First-principles data

Compound	Case	Theory	Remark	Result
amorphous SiO2 surface with an OH density of 4.1 nm⁻²	reaction C6H15Si* + H2O → C6H16OSi + H* at a full inhibitor layer of butyl(dimethylamino)dimethylsilane (bound by SiMe2(nBu)(NMe2) + H* → SiC6H15* + C2H7N; 2.1 per nm²), cell footprint 1.45 nm²	r2SCAN+rVV10	this method missed its lab check on layers' densities and losses; a higher saddle may lie on the way; one patch of a glass that a learned potential made; the slab has a lower form	activation barrier (from the adsorbed state) 1.45 eV; transition-state energy (relative to the separated reactants) 0.90 eV
bare TiN(100)	reaction [C2H6N]* + Ru(acac)2(CO)2 → [C2H6N]Ru(acac)2(CO)* + CO (Ru(acac)2(CO)2 = bis(acetylacetonato)dicarbonylruthenium) at a full inhibitor layer of bis(dimethylamino)dimethylsilane (bound by SiMe2(NMe2)2 → SiC4H12N* + C2H6N*; 1.1 per nm²), 1.78 nm² cell, gas at 10 Pa	transition-state theory on r2SCAN+rVV10	not checked against measurements; a structure isn't fully relaxed; from a constrained structure, not a true saddle; the true top may be higher; with estimated vibrations	Arrhenius activation energy of the reaction from the adsorbed state (250 °C) 2.38 eV; log10 of the prefactor of the reaction from the adsorbed state in s⁻¹ (250 °C) 13.1; log10 of the rate constant of the reaction from the adsorbed state in s⁻¹ (250 °C) -9.8; log10 of the reaction probability per collision (250 °C) -20.6